Calculated properties

Pt₂Si (space group I4/mmm), under uniaxial tension along [110], all other stress components relaxed
functional: r2SCAN
d(Pt–Pt) (most elongated Pt–Pt bond, tensile strain ε = 0%): 2.788 Å
d(Pt–Pt) (most elongated Pt–Pt bond, tensile strain ε = 1%): 2.816 Å
d(Pt–Pt) (most elongated Pt–Pt bond, tensile strain ε = 1.75%): 2.837 Å
d(Pt–Pt) (most elongated Pt–Pt bond, tensile strain ε = 2.1%): 2.848 Å

Pt (space group Fm3̄m), under (001)[100] shear, all other stress components relaxed
functional: r2SCAN
remark: a lower, probably false magnetic state was set aside
length of the most stretched Pt–Pt bond at 0% shear strain: 2.786 Å
length of the most stretched Pt–Pt bond at 1.4% shear strain: 2.808 Å
length of the most stretched Pt–Pt bond at 2.4% shear strain: 2.827 Å
length of the most stretched Pt–Pt bond at 3% shear strain: 2.837 Å
length of the most stretched Pt–Pt bond at 3.5% shear strain: 2.848 Å
length of the most stretched Pt–Pt bond at 4.4% shear strain: 2.868 Å